Calculated properties

the gas-phase protolysis SiF(CH3)2(N(CH3)2) + HF → SiF2(CH3)(N(CH3)2) + CH4 | ωB97X-D3(BJ) | Si-F distance (new bond in the first product) 1.60 Å | Si-F Mayer bond order (new bond in the first product) 1.10 | Hirshfeld charge on the Si in the first product 0.52 e | H-C distance (new bond in the second product) 1.10 Å | H-C Mayer bond order (new bond in the second product) 1.00
the product complex of the gas-phase ligand exchange ZrHF3 + SiH4 → ZrH2F2 + SiH3F, singlet | ωB97X-D3(BJ) | Si-F distance (bond that the reaction forms) 1.66 Å | Si-F Mayer bond order (bond that the reaction forms) 0.85